First-principles data

B<sub>3</sub>N<sub>2</sub>P(100) surface (No. 119), 5.5 Å slab by r2SCAN+D3(BJ)-ATM → surface energy 1.5 J/m2
Ca5Ga (P4/mmm), (101) surface, 10.9 Å film by r2SCAN meta-GGA (remark: doubtful: it includes the strain energy of another functional's geometry) → surface energy 0.7 J/m2
Ta<sub>2</sub>Ge(100) surface (No. 62), 6.8 Å slab by DFT (PBEsol) → surface energy 3.1 J/m2
thallium chloroplatinate(111) surface (No. 225), 5.6 Å slab by PET-OMat-S (machine-learned potential) → surface energy 0.0 J/m2
Sc<sub>5</sub>Ru<sub>4</sub>Rh(110) surface (No. 123), 9.0 Å slab by PET-OMat-S (machine-learned potential) → surface energy 1.7 J/m2
HfNbIn (I4mm), (110) surface, 12.5 Å film by PET-OMAD-S (machine-learned potential) → surface energy 1.7 J/m2
ZrAuZn<sub>2</sub>(110) surface (No. 216), 11.4 Å slab by MS-B86bl (remark: doubtful: it includes the strain energy of another functional's geometry) → surface energy 1.2 J/m2
NbIr4Al5 (P4/mmm), (110) surface, 8.4 Å film by DFT (PBEsol) → surface energy 2.2 J/m2
Li<sub>2</sub>CaAg<sub>2</sub>P<sub>2</sub>(10-11) surface (No. 166), 10.9 Å slab by r2SCAN+D4+SOC → surface energy 1.1 J/m2
monoclinic zirconium dioxide(110) surface, 3.6 Å slab by r2SCAN meta-GGA → surface energy 1.2 J/m2; vs expt.: ZrO2 (monoclinic, P21/c): mean surface energy = 1.9 J/m² (surface enthalpy, derived from experimental data)
MoSi2-type Au<sub>2</sub>Al(101) surface, 6.2 Å slab by HISS (remark: doubtful: it includes the strain energy of another functional's geometry) → surface energy 1.3 J/m2
CmCl<sub>3</sub>(10-10) surface (No. 176), 19.1 Å slab by HSE12 (remark: doubtful: it includes the strain energy of another functional's geometry) → surface energy 0.1 J/m2
MnCoAlB<sub>2</sub>(010) surface (No. 38), 10.1 Å slab by HSE06 hybrid DFT (remark: doubtful: it includes the strain energy of another functional's geometry) → surface energy 3.2 J/m2
MgSnO3 (R3c), (11-20) surface, 5.3 Å film by MACE-MPA-0 (machine-learned potential) → surface energy 1.3 J/m2
Pb<sub>5</sub>SSe<sub>2</sub>Te<sub>2</sub>(010) surface (No. 12), 4.4 Å slab by optPBE-vdW (remark: doubtful: it includes the strain energy of another functional's geometry) → surface energy 0.3 J/m2
Y<sub>6</sub>ZnSe<sub>5</sub>(010) surface (No. 12), 12.1 Å slab by vdW-DF2 (remark: doubtful: it includes the strain energy of another functional's geometry) → surface energy 0.8 J/m2
Ag7Zn2Ga2 (Imm2), (010) surface, 17.6 Å film by HSE06 hybrid DFT (remark: doubtful: it includes the strain energy of another functional's geometry) → surface energy 0.8 J/m2
Pd<sub>2</sub>Te<sub>3</sub>(11-20) surface (No. 166), 8.1 Å slab by r2SCAN meta-GGA → surface energy 0.6 J/m2
CsAuTeSe<sub>2</sub>(001) surface (No. 15), 3.6 Å slab by DFT (PBEsol) → surface energy 0.1 J/m2
TiSiO4 (Cmmm), (010) surface, 12.6 Å film by r2SCAN meta-GGA → surface energy 1.2 J/m2
FeRh<sub>5</sub>Ga<sub>4</sub>(110) surface (No. 123), 6.3 Å slab by r2SCAN meta-GGA → surface energy 1.6 J/m2
Ni<sub>5</sub>Ga<sub>4</sub>Al(110) surface (No. 123), 4.1 Å slab by HSEsol (remark: doubtful: it includes the strain energy of another functional's geometry) → surface energy 1.6 J/m2
Y<sub>3</sub>CuAl<sub>5</sub>(10-10) surface (No. 189), 6.0 Å slab by HSE06 hybrid DFT (remark: doubtful: it includes the strain energy of another functional's geometry) → surface energy 1.5 J/m2
InRhO<sub>3</sub>(100) surface (No. 62), 5.4 Å slab by MACE-MPA-0+D3(BJ) (machine-learned potential) → surface energy 1.5 J/m2
Au<sub>7</sub>Cu<sub>2</sub>(10-10) surface (No. 189), 13.3 Å slab by PET-OMAD-S (machine-learned potential) → surface energy 1.2 J/m2
Pd<sub>6</sub>Ag<sub>2</sub>B(111) surface (No. 225), 18.5 Å slab by HSE12s (remark: doubtful: it includes the strain energy of another functional's geometry) → surface energy 1.0 J/m2
AgInSn(11-20) surface (No. 160), 8.4 Å slab by r2SCAN+SOC (remark: doubtful: it includes the strain energy of another functional's geometry) → surface energy 0.3 J/m2
Fe<sub>2</sub>NiAs(110) surface (No. 82), 12.9 Å slab by r2SCAN meta-GGA (remark: doubtful: it includes the strain energy of another functional's geometry) → surface energy 0.7 J/m2
titanium digermanide(11-20) surface (No. 180), 10.6 Å slab by DFT (PBEsol) → surface energy 1.7 J/m2
Ta<sub>3</sub>V(110) surface (No. 225), 6.8 Å slab by r2SCAN meta-GGA → surface energy 2.5 J/m2
YHf<sub>2</sub>Zr<sub>3</sub>N<sub>6</sub>(100) surface (No. 12), 6.9 Å slab by HSE06 hybrid DFT (remark: doubtful: it includes the strain energy of another functional's geometry) → surface energy 1.6 J/m2
PtPd8Sn2 (Immm), (001) surface, 11.8 Å film by HSE06 hybrid DFT (remark: doubtful: it includes the strain energy of another functional's geometry) → surface energy 1.4 J/m2